First-principles data

## trirutile Cr2WO6, (110) slab, on: anion
r²SCAN+U results
adsorption energy of CH3 on an anion: 0.33 eV